DFT results

Compound & Case & Functional & Remark & Change in zero-point energy from the separated reactants to the product [eV] \\
\hline
Si(100) 2×1 with both atoms of every dimer bearing one H & etch step (*Si)2SiF2 + F(g) → (*Si)SiF3 + *Si• (F• breaking the Si-Si back bond; once the site has reacted with 1 HF), A = 1.18 nm² per surface cell & r²SCAN+rVV10 & the path was followed in a higher electronic state & 0.06 \\